1. amorphous InGaZnO_x (In/Ga/Zn molar ratio 1/3/6), Zn atom (bonded to 3 O and 1 H; to 4 O without the defect; 1.97 Å from the defect) at an O vacancy holding one H (charge -1; as H on metal; the missing O was bonded to 1 Ga and 3 Zn; nearest metals Ga at 1.8 Å, Zn at 2.0 Å, Zn at 2.0 Å, Zn at 2.6 Å and In at 3.3 Å): r²SCAN (remark: not checked against measurements; a learned potential made the glass; it may ionize in a larger cell; metals trap two of the electrons, and in HSE06 such forms are almost never as stable as charge +1; without the cell's charged background, about 0.2 eV higher per unit of positive charge; with the core hole its sign may differ) initial-state ΔBE(Zn 1s) vs. the Zn mean in the defect-free film 0.95 eV, initial-state Zn 1s core-level binding energy shift relative to the same atom in the defect-free structure 0.92 eV
2. amorphous gallium-zinc oxide (1:2 Ga:Zn), Zn atom (bonded to 4 O; to 3 O without the defect; 2.57 Å from the defect) at interstitial H (charge -1; as a hydroxyl; nearest metals Zn at 2.4 Å, Zn at 2.6 Å, Zn at 2.6 Å, Zn at 2.6 Å and Zn at 2.7 Å): r²SCAN (remark: not checked against measurements; a learned potential made the glass; metals trap two of the electrons, and in HSE06 such forms are almost never as stable as charge +1; includes a lasting rearrangement of the glass; without the cell's charged background, about 0.2 eV higher per unit of positive charge; with the core hole its sign may differ) initial-state ΔBE(Zn 1s) vs. the Zn mean in the defect-free film 0.29 eV, initial-state Zn 1s core-level binding energy shift relative to the same atom in the defect-free structure -0.79 eV
3. amorphous InGaZnO_x (In/Ga/Zn molar ratio 2/1/3), Zn atom (bonded to 4 O; 3.15 Å from the defect) at an O vacancy holding one H (charge +1; as H on metal; the missing O was bonded to 3 In and 1 Zn; nearest metals In at 2.0 Å, In at 2.1 Å, Zn at 2.5 Å, In at 2.6 Å and Zn at 3.2 Å): r²SCAN (remark: not checked against measurements; a learned potential made the glass; without the cell's charged background, about 0.2 eV higher per unit of positive charge; with the core hole its sign may differ) initial-state ΔBE(Zn 1s) vs. the Zn mean in the defect-free film -0.06 eV, initial-state Zn 1s core-level binding energy shift relative to the same atom in the defect-free structure 0.13 eV